MACE-MPA-0 (machine-learned potential) run on Al10Cu2NbTaTi2 (I4/mmm, no. 139) finished: volume = 15.3 Å³ per atom